Calculated properties

NbRhAs [Pnma, #62] by GGA-PBEsol → DOS within ~0.4 eV of E$_F$ 0.687 states/eV per atom, Voigt–Reuss–Hill shear modulus 76.59 GPa, Hill-averaged Young's modulus 206.6 GPa, maximum zone-centre phonon frequency ω$_{max}$ of the modelled cell 279.4 cm-1, Hill-averaged Poisson ratio 0.349, longitudinal sound speed in the polycrystalline material 5.764 km/s
Ba$_4$SeTe$_3$ [Pmmm, #47], Sb atom occupying a Te lattice site (site 2 of 2), 1 in 12 by evGW@r2SCAN (remark: doubtful) → calculated maximum bandgap in the neighbourhood of the Fermi energy 1.238 eV, calculated HOMO-LUMO gap 1.238 eV
Fe3Co2Pt4 [C2/m], (100) surface, 7.9 Å film by BLYP (remark: doubtful: it includes the strain energy of another functional's geometry) → γ$_{surf}$ 1.6 J m⁻²
Ba2IrO6 [Fm-3m], (111) surface, 14.0 Å film by GGA-PBEsol → γ$_{surf}$ 0.3 J m⁻²
CaMnF$_6$ [Fm-3m, #225], (001)-oriented surface, 4.0 Å film by r²SCAN → γ$_{surf}$ 0.4 J m⁻²
K$_2$NaIrCl$_6$ [I4/m, #87], S atom occupying a Cl lattice site (2-fold site), 1 in 18 by GGA-PBEsol → energy of substitution 2.0 eV
tantalum diselenide (TaSe$_2$), Nb atom occupying a Ta lattice site in a sheet, 1 in 12 by GGA-PBEsol → WF 5.4 eV
LuAu$_3$ [Pmmn, #59] by GGA-PBEsol → calculated band gap 0.0 eV
Zr$_{10}$Ga$_3$Bi$_3$ [P-62m, #189], neutral antisite Ga on the Zr sublattice (next to 3 Bi, 2 Ga and 10 Zr), 32-atom cell by GGA-PBEsol → DOS within ~0.4 eV of E$_F$ 0.693 states/eV per atom
Ir$_4$Cu [I4/m, #87] by r²SCAN → a-axis lattice constant 6.008 angstrom, c lattice constant 3.811 angstrom
Li$_2$BaCaP$_2$ [P-3m1, #164] by r²SCAN → average electron effective mass 0.49 m_e
In8PAs7 [Cm], S substituting for As (site 4 of 7), 1 in 21 by PET-OMAD-S+D3(BJ) (machine-learned potential) → energy of substitution -0.7 eV